Simulation summary

With PBEsol on r2SCAN+rVV10 geometries, we obtain for the perovskite phase of NaTaO3 ((001) epilayer with +1% biaxial strain, sp. gr. P21/m, pseudocubic a ≤ b) (remark: this method missed its lab check) an electronic contribution to the permittivity along a of 5.30, a bb component of the electronic dielectric tensor of 5.29 and a high-frequency relative permittivity parallel to the c axis of 5.25. Calculations on rutile TiO2 with 1 Lu for Ti and 1 interstitial H in 8 formula units (lowest arrangement found, stress-free, space group P1, the ideal rutile cell's axes a ≤ b) with LDA (remark: the same calculation in PBEsol on the r2SCAN+rVV10 structure missed its lab check) yield an electronic contribution to the permittivity along a of 6.47, a bb component of the electronic dielectric tensor of 6.55 and a high-frequency relative permittivity parallel to the c axis of 7.32. With GGA-PBEsol, we obtain for perovskite CaTiO3 ((111) film at +2% biaxial strain, space group Pc, pseudocubic axes a ≤ b ≤ c) (remark: the same calculation in PBEsol on the r2SCAN+rVV10 structure missed its lab check) an electronic contribution to the permittivity along a of 6.12, a bb component of the electronic dielectric tensor of 6.12 and a high-frequency relative permittivity parallel to the c axis of 5.93. Calculations on rutile TiO2 with 6 Ge for Ti in 8 formula units (one quasi-random cell, stress-free, space group Imm2, the ideal rutile cell's axes a ≤ b) with GGA-PBEsol (remark: the same calculation in PBEsol on the r2SCAN+rVV10 structure missed its lab check) yield an electronic contribution to the permittivity along a of 5.04, a bb component of the electronic dielectric tensor of 5.04 and a high-frequency relative permittivity parallel to the c axis of 5.62. Calculations on rutile TiO2 with 1 Bi for Ti and 1 F for O in 8 formula units (lowest arrangement found, stress-free, space group Cm, the ideal rutile cell's axes a ≤ b) with LDA (remark: the same calculation in PBEsol on the r2SCAN+rVV10 structure missed its lab check) yield an electronic contribution to the permittivity along a of 6.53, a bb component of the electronic dielectric tensor of 6.53 and a high-frequency relative permittivity parallel to the c axis of 7.76. Calculations on Ruddlesden-Popper Sr2TiO4 with 1 Sn for Ti in 4 formula units (stress-free, space group P4/m, the ideal Ruddlesden-Popper cell's axes a ≤ b) with LDA (remark: the same calculation in PBEsol on the r2SCAN+rVV10 structure missed its lab check) yield an electronic contribution to the permittivity along a of 4.74, a bb component of the electronic dielectric tensor of 4.74 and a high-frequency relative permittivity parallel to the c axis of 4.62. With PBEsol on r2SCAN+rVV10 geometries, we obtain for the perovskite phase of BaSnO3 ((001) epilayer with -1% biaxial strain, sp. gr. P4/mmm, pseudocubic a ≤ b) (remark: this method missed its lab check; functionals give different space groups) an electronic contribution to the permittivity along a of 4.84, a bb component of the electronic dielectric tensor of 4.84 and a high-frequency relative permittivity parallel to the c axis of 4.88. Calculations on perovskite-type SrTiO3 in which lanthanum replaces 1 of the strontium atoms and aluminum replaces 1 of the titanium atoms in 4 formula units (zero-stress geometry in P1, lowest-energy atomic arrangement found, axes chosen so that a_pc ≤ b_pc ≤ c_pc) with GGA-PBEsol (remark: the same calculation in PBEsol on the r2SCAN+rVV10 structure missed its lab check) yield an electronic contribution to the permittivity along a of 5.63, a bb component of the electronic dielectric tensor of 5.74 and a high-frequency relative permittivity parallel to the c axis of 5.71. With LDA, we obtain for perovskite-type SrTiO3 in which lanthanum replaces 4 of the strontium atoms and aluminum replaces 4 of the titanium atoms in 8 formula units (single SQS, fully relaxed, space group Cc, pseudocubic a ≤ b ≤ c) (remark: the same calculation in PBEsol on the r2SCAN+rVV10 structure missed its lab check) an electronic contribution to the permittivity along a of 5.23, a bb component of the electronic dielectric tensor of 5.33 and a high-frequency relative permittivity parallel to the c axis of 5.33. With LDA, we obtain for anatase TiO2:Mg,Sb (1 Mg and 2 Sb at Ti sites, 8-formula-unit cell) (lowest in energy of the arrangements tried, cell shape and volume relaxed, space group P2, parent anatase cell axes with a ≤ b) (remark: the same calculation in PBEsol on the r2SCAN+rVV10 structure missed its lab check) an electronic contribution to the permittivity along a of 5.35, a bb component of the electronic dielectric tensor of 5.35 and a high-frequency relative permittivity parallel to the c axis of 5.16. Calculations on TiO2 in the rutile structure with Sc on 2 of the Ti sites and 1 O site left vacant in 8 formula units (lowest-energy configuration found, (110) film under 0% biaxial strain, space group Imm2, ideal rutile axes with a ≤ b) with GGA-PBEsol (remark: the same calculation in PBEsol on the r2SCAN+rVV10 structure missed its lab check; for one orientation of the dopants) yield an electronic contribution to the permittivity along a of 5.72, a bb component of the electronic dielectric tensor of 5.72 and a high-frequency relative permittivity parallel to the c axis of 6.42. Calculations on a perovskite cell of 8 SrHfO3 units with 4 of its strontium atoms replaced by calcium (single SQS cell, stress σ = 0, SG Pm, pseudocubic setting with a ≤ b ≤ c) with LDA (remark: the same calculation in PBEsol on the r2SCAN+rVV10 structure missed its lab check) yield an electronic contribution to the permittivity along a of 4.43, a bb component of the electronic dielectric tensor of 4.47 and a high-frequency relative permittivity parallel to the c axis of 4.51.